DFT results

the reaction Ru(Me-amd)2(CO)2(g) + 2/5 (CH3)3CNH2(g) → Ru(s) + 16/5 CH3NHCHCH2(g) + 2 CO(g) + 3/5 N2(g), Me-amd: N,N'-dimethylacetamidinate
functional: RPBE//rev-vdW-DF2
remark: this method missed its lab check, putting depositions too far uphill
ΔE_rxn (electronic): 2.72 eV
thermodynamic driving force as ΔG of reaction at 200 °C, each gas at 1 bar: -0.68 eV
thermodynamic driving force as ΔG of reaction at 300 °C, each gas at 1 bar: -1.33 eV
thermodynamic driving force as ΔG of reaction at 400 °C, each gas at 1 bar: -1.98 eV

the reaction MoO2Cl2(g) + 3 SiH4(g) → Mo(s) + SiCl2(g) + 2 SiO(g) + 6 H2(g)
functional: RPBE//rev-vdW-DF2
remark: this method missed its lab check, putting depositions too far uphill
ΔE_rxn (electronic): 3.37 eV
thermodynamic driving force as ΔG of reaction at 200 °C, each gas at 1 bar: 0.11 eV
thermodynamic driving force as ΔG of reaction at 300 °C, each gas at 1 bar: -0.51 eV
thermodynamic driving force as ΔG of reaction at 400 °C, each gas at 1 bar: -1.14 eV

the reaction Rh(acac)(CO)2(g) + 6 HCOOH(g) → Rh(s) + 13 CO(g) + 13/2 H2(g) + 3 H2O(g), acac: acetylacetonate
functional: r²SCAN+rVV10//rev-vdW-DF2
remark: this method missed its lab check, putting depositions too far uphill
ΔE_rxn (electronic): 15.42 eV
thermodynamic driving force as ΔG of reaction at 200 °C, each gas at 1 bar: 2.88 eV
thermodynamic driving force as ΔG of reaction at 300 °C, each gas at 1 bar: 0.71 eV
thermodynamic driving force as ΔG of reaction at 400 °C, each gas at 1 bar: -1.47 eV

the reaction IrCp(CO)2(g) + 29/4 O2(g) → Ir(s) + 7 CO2(g) + 5/2 H2O(g)
functional: RPBE//rev-vdW-DF2
remark: this method missed its lab check, putting depositions too far uphill
ΔE_rxn (electronic): -30.80 eV
thermodynamic driving force as ΔG of reaction at 200 °C, each gas at 1 bar: -31.03 eV
thermodynamic driving force as ΔG of reaction at 300 °C, each gas at 1 bar: -31.13 eV
thermodynamic driving force as ΔG of reaction at 400 °C, each gas at 1 bar: -31.23 eV